Computed values

[r²SCAN+rVV10] LaCdAsTe (space group P-3m1): E_form = -1.07 eV per atom
[r²SCAN] Sr2Ir5Ga2 (space group R-3m): E_form = -0.49 eV per atom